DFT results

| crystal | system | functional | remark | result |
|---|---|---|---|---|
| β-Si3N4(0001) surface with 6.0 NH2 and 6.0 NH groups per nm² | N atom (in C6H18HfN3; bonded to 2 C and Hf; accepting an H bond from N; one of 3 alike) of the adsorbed product of the step N-H* + HfCp(NMe2)3 → N-Hf(NMe2)3* + CpH, adsorbate coverage of 0.67 per nm² | r2SCAN on r2SCAN+rVV10 geometries | the product may have lower forms | Bader charge of N (ground state) -1.29 e; Bader charge of N (with the core hole, counting its charge) -1.20 e; adsorbate's gain of Bader electrons with the core hole (which overstates the charge transfer) 0.16; range of the initial-state N 1s shifts over the like atoms (highest less lowest) 0.35 eV |
| AlN(10-10) (clean surface) | surface N atom (bonded to 3 Al, and to Si of the adsorbate; 0.2 Å above the adsorbate-free surface's top heavy atom) beside reacted SiMe2(NMe2)2 (split into C4H12NSi (on Al and N) and C2H6N (on Al)), adsorbate coverage of 1.08 per nm² | r2SCAN on r2SCAN+rVV10 geometries | other products may be lower | Bader charge of N (ground state) -2.38 e; Bader charge of N (with the core hole, counting its charge) -1.77 e |
| α-cristobalite SiO2 (101) with silanol number α_OH = 4.9 nm⁻² (single silanols) | N atom (in C6H20InN3; bonded to H, 2 C and In; donating an H bond to O; one of 2 alike) of reacted In(NMe2)3 (turned into C6H20InN3 (with H2 from the slab, on O)), adsorbate coverage of 0.61 per nm² | r2SCAN on r2SCAN+rVV10 geometries | other products may be lower | Bader charge of N (ground state) -1.18 e; Bader charge of N (with the core hole, counting its charge) -1.21 e; adsorbate's gain of Bader electrons with the core hole (which overstates the charge transfer) 0.13; range of the initial-state N 1s shifts over the like atoms (highest less lowest) 0.09 eV |
| GaN(10-10) (clean surface) | N atom (bonded to 2 H and C, and to Ga of the surface; donating an H bond to N) of intact adsorbed aniline, adsorbate coverage of 1.01 per nm² | r2SCAN on r2SCAN+rVV10 geometries | - | Bader charge of N (ground state) -1.30 e; Bader charge of N (with the core hole, counting its charge) -1.32 e; adsorbate's gain of Bader electrons with the core hole (which overstates the charge transfer) 0.25 |